Task: estimate the r²SCAN+rVV10 result for Li2CeS3 [Cmmm].
Answer: net spin moment 0.00 μB/atom